DFT results

Compound & Space group & Case & Method & Remark & Result \\
\hline
Cu3Au-type PtCu3 & - & - & PBEsol & - & density of states within about 0.2 eV of the Fermi energy 0.461 states/eV per atom; average Fermi velocity 5.043 10⁵ m/s; polarization-averaged intraband plasma energy 6.609 eV; mean ρ_0 × λ over crystal directions 8.619 10⁻¹⁶ Ω m² \\
CsIn & Fd-3m, #227 & - & LDA (VWN) & doubtful & density of states within about 0.2 eV of the Fermi energy 0.214 states/eV per atom \\
L10 AuCu & P4/mmm & - & r²SCAN & - & density of states within about 0.2 eV of the Fermi energy 0.292 states/eV per atom; average Fermi velocity 11.71 10⁵ m/s; polarization-averaged intraband plasma energy 8.628 eV; ω_p (basal plane) 8.701 eV; intraband plasma frequency ω_p (E ∥ c) 8.480 eV; mean ρ_0 × λ over crystal directions 8.123 10⁻¹⁶ Ω m² \\
TiCu2Al & Fm-3m & at 8 GPa & LDA & - & density of states within about 0.2 eV of the Fermi energy 0.402 states/eV per atom; average Fermi velocity 5.103 10⁵ m/s \\